Calculated properties

| formula | system | functional | remark | result |
|---|---|---|---|---|
| unsupported (010) nanosheet comprising 6 cationic layers of antipolar Pbca-ZrO₂ | indexed with a = 10.1 Å, b = 5.3 Å, c = 5.1 Å, clean slab biaxially strained by +3% | r²SCAN+rVV10 | this method missed its lab check; it may have no barrier to the lower form; only metastable | percent change in the distance between cation planes 1 and 2 with respect to the bulk (counting inward from each surface and averaging the two) -1.3 %; percent change in the distance between cation planes 2 and 3 with respect to the bulk (counting inward from each surface and averaging the two) 3.4 %; percent change in the distance between cation planes 3 and 4 with respect to the bulk (counting inward from each surface and averaging the two) -0.4 % |
| a free-standing (100) film of 6 cation layers cut from polar orthorhombic (Pca21) HfO2 | polar axis c, with 2 HF taken up on each face per 25 Å² cell | r²SCAN+rVV10 | not checked against measurements | percent change in the distance between cation planes 1 and 2 with respect to the bulk (counting inward from each surface and averaging the two) 0.4 %; percent change in the distance between cation planes 2 and 3 with respect to the bulk (counting inward from each surface and averaging the two) 0.0 %; percent change in the distance between cation planes 3 and 4 with respect to the bulk (counting inward from each surface and averaging the two) 0.0 % |
| freestanding (011)-oriented Hf₀.₅Zr₀.₅O₂ thin film 8 cation layers thick, cut from the ferroelectric orthorhombic Pca2_1 phase | polar axis c, Hf and Zr in alternate planes, with 1 × (3 O replaced by 2 N) on each face per 37 Å² cell | r²SCAN+rVV10 | not checked against measurements | percentage change from bulk in the separation of cation layers 1 and 2 (labelled from the positively polarised face) -8.6 %; percentage change from bulk in the separation of cation layers 2 and 3 (labelled from the positively polarised face) 0.5 %; percentage change from bulk in the separation of cation layers 3 and 4 (labelled from the positively polarised face) -4.7 %; percentage change from bulk in the separation of cation layers 4 and 5 (labelled from the positively polarised face) 2.8 %; percentage change from bulk in the separation of cation layers 5 and 6 (labelled from the positively polarised face) 2.6 %; percentage change from bulk in the separation of cation layers 6 and 7 (labelled from the positively polarised face) -2.7 % |